First-principles data

Compound & Space group & System & Functional & Remark & ω_max(Γ) [cm-1] \\
\hline
B2 RhAl & Pm-3m & +2% biaxial strain in the (111) plane, other dimensions held & hybrid DFT (HSE06) & without LO-TO splitting & 277 \\
Ti2Ag & I4/mmm & +2% uniaxial strain along [100], other dimensions held & EAM (force field) & without LO-TO splitting & 235 \\
H4La4S2SeTe & C2/m & - & r2SCAN+D3(BJ)-ATM & without LO-TO splitting & 1076 \\
AlInP2 & P-4m2 & at 0.5 gigapascals & DFT (r2SCAN) & without LO-TO splitting & 433 \\
Co2NiPt & P4/mmm & - & HISS & without LO-TO splitting & 245 \\
wurtzite CdSe & P63mc & -2% biaxial strain in the (10-10) plane & hybrid DFT (HSE06) & without LO-TO splitting & 190 \\
Ag2Cu3Pt & P2/m & in the unit cell of NiAg2Cu3 & SevenNet-l3i5 (machine-learned potential) & without LO-TO splitting & 248 \\
WC-type SeZr & - & - & PET-MAD-S 1.6 (machine-learned potential) & without LO-TO splitting & 226 \\
F3K3O3W & R3 & - & r2SCAN+D3(BJ) & without LO-TO splitting & 927 \\
C4Nb2TaV & P3m1 & - & PET-OMat-S (machine-learned potential) & without LO-TO splitting & 678 \\
PdNiSn4 & P4/mmm & at 4 GPa & DFT (r2SCAN) & without LO-TO splitting & 189 \\
Cd4Hg3S6Se & R3m & at 2 gigapascals & Stillinger-Weber (force field) & without LO-TO splitting & 386 \\